DFT results

1. Sn2InNbO6 (Amm2, orthorhombic): PBE calculated smallest direct gap 2.255 eV
2. 4H-SnS2 (P63mc): HSE06@PBE calculated smallest direct gap 2.348 eV; vs experiment: SnS2 (CdI2 type, P-3m1): smallest direct gap 2.88 eV (single crystal, forbidden direct transitions, optical absorption)
3. tetragonal PbTiO3 (P4mm, tetragonal), under biaxial strain of +0.8% in the (110) plane: PBE0 calculated smallest direct gap 4.481 eV
4. thortveitite-type Cd2As2O7 (C2/m, monoclinic): GW (G₀W₀@PBEsol) calculated smallest direct gap 3.932 eV